HSE06+D3(BJ) predicts that NbVO5 [Pmn21] (remark: doubtful: the cell and its end members may not have kept one structure) has an enthalpy of mixing ΔH_mix from the Pmmn end members V2O5 and Nb2O5 of 26.37 meV/atom.
r2SCAN+D3(BJ) gives NbV3O10 [Pm] (remark: doubtful: the cell and its end members may not have kept one structure) an enthalpy of mixing ΔH_mix from the Pmmn end members V2O5 and Nb2O5 of 16.84 meV/atom.
DFT-PBEsol gives Nb3VO10 [Pm] (remark: doubtful: it includes the strain energy of another functional's geometry) an enthalpy of mixing ΔH_mix from the Pmmn end members V2O5 and Nb2O5 of 12.93 meV/atom.